Calculated properties

TlRb₂Sb₂ in #12 | r2SCAN+rVV10 | density of states at the Fermi energy 0.46 per eV per atom
AlGa₇Ca₂ in #115 | r²SCAN | density of states at the Fermi energy 0.20 per eV per atom